Computed values

1. BN (F-43m), vacancy of B, charge -2, spin 1/2, about C3v symmetry, nucleus: B with 4 N at 1.48 to 1.61 Å, 4.02 Å from the atom with the most spin, mean of 3 alike: hybrid DFT (HSE06) (remark: in a test radical the isotropic part was over 25% off the all-electron value) principal ¹¹B hyperfine value (smallest in size) -0.35 MHz, principal ¹¹B hyperfine value (middle in size) -0.62 MHz, principal ¹¹B hyperfine value (largest in size) 1.64 MHz, core-polarization part of the isotropic ¹¹B hyperfine coupling -0.10 MHz